Calculated properties

| crystal | case | theory | remark | site-projected s spin magnetisation (PAW sphere) [electrons] | p-electron spin moment of the atom within its PAW sphere [electrons] | d contribution to the atomic spin moment inside the PAW sphere [electrons] |
|---|---|---|---|---|---|---|
| a-InGaZnO4 at a low density of 5.53 g/cm³ | In atom (neighbours O at 2.08, 2.12, 2.15, 2.15, 2.30 and 2.40 Å; nearest metal In at 3.16 Å; 4.42 Å from the defect) at an O vacancy (charge +1; the missing O was bonded to 2 Ga and 3 Zn; nearest metals Ga at 1.6 Å, Zn at 2.3 Å, Zn at 2.4 Å, Ga at 2.4 Å and Zn at 2.4 Å) | DFT-r2SCAN | a learned potential made the glass; this form is never the stable one in HSE06 | 0.003 | 0.002 | 0.001 |